Crystal, Space group, System, Functional, Remark, Work function [eV]
Y6MnAs2, P-62m, "(10-10) surface, 20.2 Å film", HSE06, doubtful, 3.0
HfB, Cmcm, "(001) surface, 11.2 Å film", r2SCAN, -, 3.2
Si₄C₃Ge, Pmn2₁, "(010) slab, 11.5 Å thick layer", LDA, -, 4.6
MgCu5, R32, "(10-10) surface, 6.5 Å film", HSE06, -, 3.7
PdNi₄, -, "(100)-oriented film, slab thickness ca. 7 Å, Miller indices {211} referred to the underlying cubic lattice", PBEsol, -, 4.9
ZrTiN, C2/m, "(010) slab, 9.5 Å thick layer", HSEsol, -, 3.1
Sc₂HfB₆, P6/mmm, "(10-10) slab, 18.8 Å thick layer", mBEEF, -, 3.9
V₂RhPd₂, I4/mmm, "(110) slab, 3.8 Å thick layer", r2SCAN, -, 4.7
Sr₂ZnO₂I₂, -, "substitutional chlorine impurity at the oxygen site (ClO) in a sheet, 1/8 substitution", PBEsol, doubtful, 3.2
Y4ScCu5, P4/mmm, "(110) surface, 7.2 Å film", LDA, -, 3.5
Sc₂Cu₂Bi, P4/mbm, "(101) slab, 8.4 Å thick layer", LDA, -, 3.1
Ga₂Al₃, R-3m, "(10-11) slab, 5.0 Å thick layer", HSE06, -, 3.9
manganese aluminum, -, "(100)-oriented film, around 8 Å in thickness, indices relative to the ordered structure's axes, outermost Al exchanged for In", HSE06, doubtful, 4.4
LaPd8In2, P-1, "(010) surface, 12.3 Å film", HSE06, -, 4.5
CoCu5Al4, C2/m, "(010) surface, 7.9 Å film", r2SCAN, -, 4.7
Ta6W5Al, Immm, "(001) surface, 20.5 Å film", r2SCAN, -, 5.0
PtPd2Te3Se3, P3m1, "(11-20) surface, 3.9 Å film", PBEsol, -, 4.6
Ti₃Co₂Au₃, P-62m, "(10-10) slab, 17.6 Å thick layer", HSE06, -, 4.0
LaYCu₂Si₂, -, "(11-20)-oriented film, around 8 Å in thickness, indices relative to the ordered structure's axes, outermost Cu exchanged for Au", r2SCAN, -, 3.6
RhSn₂, Fm-3m, "(311) slab, 11.4 Å thick layer", r2SCAN, -, 4.6
Sc2SbSe, R-3m, "(11-20) surface, 9.9 Å film", r2SCAN, -, 3.6
LaRuNiGa₂, P4/nmm, "(100) slab, 4.3 Å thick layer", r2SCAN+rVV10, -, 3.1
TiW4, I4/m, "(110) surface, 10.0 Å film", HSE06, -, 4.0
Mg₃Y₃Cu₂Ga, P-62m, "(10-10) slab, 19.3 Å thick layer", HSE06, -, 3.2